First-principles data

HSE06+rVV10 on r²SCAN+rVV10 geometries predicts that one Sb atom on substrate-free monolayer 1H-MoTe₂ with one vacant Mo site (remark: not checked against measurements; leaving the opening costs more) has an energy barrier for passing through the monolayer from its lowest-energy site of 2.28 eV. one-shot HSE06 on r²SCAN+rVV10 orbitals and geometries predicts that a free-standing (111) film of 6 cation layers cut from polar orthorhombic (Pca21) ZrO2 (polar axis c, with 1 × (OH⁻ added on the positive face and H⁺ added on the negative face), doped with 2 La for Zr and 1 O vacancy per 46 Å² cell, dopants in the outermost cation layer at the polarization's positive face) (remark: the same calculation in r2SCAN+rVV10 missed its lab check; the doped film is only metastable with the dopants in the middle) has a dopant segregation energy (mid-film reference, negative when segregation is favored) of -1.396 eV per La. DD-r²SCAN gives a carbon substitutional on silicon complexed with interstitial potassium in alpha-quartz SiO₂ (P3₂21) (most stable configuration of each charge state) (remark: the supercell may bias an open shell's anisotropy; not checked against measurements) a dE_f/dε for biaxial strain in the (001) plane, tension positive, q = 0 of -177 meV/%, a lowest slope of formation energy vs. tensile strain among defect orientations, uniaxial stress along [100], charge 0 of -92 meV/% and a strain sensitivity of the defect formation energy under [100] uniaxial tensile stress, signed maximum over orientations (q = 0) of -65 meV/%. ωB97X-D3(BJ) predicts that the reactant complex (RC) of the protolysis WO(OH)Cl₃(g) + H₂O(g) → WO(OH)₂Cl₂(g) + HCl(g) (spin multiplicity 1) has a molar entropy at 298 K and 1 bar referenced to the isolated reactants of -149.6 J/(mol K) and a net Hirshfeld charge on the first reactant moiety of -0.17 e. TASK on r²SCAN geometries predicts that heavily magnesium-doped AlSb (F-43m, 1.1×10²¹ dopant atoms/cm³ on 6.25% of the aluminum sites) (periodic doping, neutral charge state, lattice vectors held at pristine r2SCAN+rVV10 values, SOC off) (remark: not checked against measurements) has a Fermi-surface band velocity as a fraction of the undoped band's, corrected for folding by the dopant superlattice of 0.93, a spectral weight of the unfolded band at the Fermi surface of 83 %, a Mg contribution to the band at the Fermi level of 0.9 % and a contribution of the replaced host atom to the band at the Fermi surface before doping of 0.8 %. DD-r²SCAN predicts that a sulfur substitutional on arsenic in B3 AlAs (most stable configuration of each charge state) (remark: not checked against measurements) has an elastic dipole P at charge +1, Fermi level at the valence band maximum, with P_ij = P δ_ij (positive for expansion of the host) of -2.7 eV. DD-PBE0 on HSE06 geometries predicts that a molybdenum substitutional on aluminum in wurtzite AlN (P6₃mc) (charge -1, spin 2, about C1 symmetry, nucleus: Al with 4 N at 1.86 to 1.91 Å, 3.17 Å from the atom with the most spin) (remark: the sign means little, as η is near 1) has a ²⁷Al quadrupolar coupling constant of -3.55 MHz. CCSD(T)//ωB97X-D3(BJ) gives the gas-phase ion-pair formation e⁻ + GeH3(OtBu) → GeH3⁻ + OtBu⁺ (rearranged) + e⁻ (remark: not checked against measurements) a 0 K thermochemical limit for the reaction of 8.15 eV. LAK on r²SCAN geometries predicts that an In atom (bonded to 5 O; 2.96 Å from the defect) at interstitial H (charge -1; as a hydroxyl; nearest metals Zn at 2.4 Å, In at 2.5 Å, Zn at 2.8 Å, Zn at 2.8 Å and Zn at 2.9 Å) in amorphous In-Zn oxide (In:Zn = 2:1) (remark: such values missed their lab check, which had only other elements; a learned potential made the glass; it may ionize in a larger cell; metals trap two of the electrons, and in HSE06 such forms are almost never as stable as charge +1; includes a lasting rearrangement of the glass) has a ¹¹⁵In NQCC (C_Q) of -126 MHz. HSE06 ΔSCF on r²SCAN+rVV10 geometries gives a Hf atom (in C4H12HfN2; bonded to 2 N, and to 3 O of the surface) of the adsorbed product of the step Hf(NMe2)3* → Hf(NMe2)2* + NMe2* (earlier: Hf(NMe2)4 dissociates at its bond to NMe2) on bare m-ZrO₂(1̄11) surface (at a coverage of 0.75/nm²) (remark: its lab check passed, but had no case like this; its calibration, in a metal, may not carry over; the product may have lower forms; less sure for a transition metal in a compound) a binding energy E_b of the hafnium 4f7/2 level with respect to the vacuum level of the surface without adsorbates (calibrated to one measured line) of 21.81 eV. r²SCAN gives C_i near the a-HfO₂/a-InGaZn₄O₇ interface (1.1 Å into the amorphous InGaZn4O7 from interface 2, bonded to 3 O at charge +4, bonded to 1 In + 2 O at charge 0) (remark: one site in one model; a metastable level in HSE06; the glass itself may hold the carrier; its depth differs with its charge; the same calculation in HSE06 missed its lab check) a trap energy E_T − E_V for the +3/+2 transition, with respect to the a-InGaZn₄O₇ valence band of 1.21 eV. PBEsol on rescaled r²SCAN geometries gives interstitial nitrogen in Ta₂AlC (P6₃/mmc) (most stable position, N coordination: 3 Al + 2 Ta, N source: N₂(g)) (remark: not checked against measurements) a solution energy without ZPE correction of -1.57 eV and an E_sol incl. r2SCAN ZPE of -1.53 eV. one-shot HSE06 on r²SCAN+rVV10 orbitals and geometries gives a free-standing Hf₀.₅Zr₀.₅O₂ slab (parent phase: non-polar orthorhombic Pbcn, orientation: (111), cation layers: 5) (indices in the a, b, c = 4.9, 5.7, 5.2 Å setting, Hf/Zr alternating plane by plane, after adsorption of 2 H₂O per side per 48 Å² cell) (remark: the same calculation in r2SCAN+rVV10 missed its lab check; it may have no barrier to the lower form; only metastable) a γ_surf (mean of both faces, relative to the crystal and free H2O at 0 K) of 0.2 J/m^2. rev-vdW-DF2 gives the reaction CH3CH2CHC* → CH3CHCHC* + H* on Al/Cu-terminated θ-CuAl2(101) a C-H bond length in the transition state (breaking bond) of 1.82 Å, an abs(ν_imag) at the TS, rigid slab of 558 cm-1, a q_Bader(ads) at the TS of -1.94 e and a zero-point vibrational energy correction to the forward reaction barrier of -0.20 eV. r²SCAN+rVV10//rev-vdW-DF2 gives EtCp adsorbed on Ni/Si-terminated NiSi(111) precovered with 1.9 (EtCp) per nm² (1.54 nm² cell) (remark: the same calculation in rev-vdW-DF2 missed its lab check on clean surfaces) a formation energy ΔE_f with respect to gaseous CH₄ and H₂ of 6.07 eV. DD-PBE0 gives the fluorine-on-oxygen substitutional defect in amorphous indium-gallium-zinc oxide (In:Ga:Zn molar ratio of 2:1:2) (Fermi level at the conduction band edge, reference states ½F₂ and ½O₂, oxygen site with original nearest neighbors Ga (1.90 Å) and In (2.04, 2.11 Å)) (remark: a learned potential made the glass; not checked against measurements; one site in one model) a defect formation energy, q = +1 of -1.19 eV.